Simulation summary

(111) facet of MgO, hydroxylated to 13.1 bridging OH per nm², surface Mg atom (bonded to 5 O; 1.1 Å below the adsorbate-free surface's top heavy atom) beside intact adsorbed SiH2Cl2, coverage 1.09 × 10¹⁴ cm⁻² by PBEsol ΔSCF on r2SCAN+rVV10 geometries (remark: its lab check passed, but had no case like this; at best metastable, as a reacted form is lower; a bond of the surface opens) → Mg 2p3/2 relative binding energy (substrate line set to zero) 0.36 eV